Computed values

| formula | system | theory | remark | nuclear quadrupole coupling constant C_Q of ¹⁷O [MHz] | asymmetry parameter η of the electric field gradient tensor |
|---|---|---|---|---|---|
| InGaZnO4 (amorphous, low density, 4.75 g/cm³) | O atom (bonded to 1 In and 3 Ga; 3.41 Å from the defect) at an O vacancy holding one H (charge -1; as H on metal; the missing O was bonded to 1 In, 1 Ga and 2 Zn; nearest metals Zn at 1.7 Å, Ga at 2.0 Å, Zn at 2.3 Å, In at 2.5 Å and Zn at 3.2 Å) | r2SCAN meta-GGA | such values missed their lab check; a learned potential made the glass; it may ionize in a larger cell; metals trap two of the electrons, and in HSE06 such forms are almost never as stable as charge +1; the sign means little, as η is near 1 | 3.21 | 0.91 |